DFT results

Crystal  Space group  Case  Theory  D(E) averaged from about 0.4 eV below to about 0.4 eV above EF [states/eV per atom]
Sr-Zn-Ga-Al compound Sr2ZnGa4Al3  P-4m2, #115  neutral vacancy on the gallium sublattice (site 3 of 3), 30-atom simulation cell  DFT-PBEsol  0.292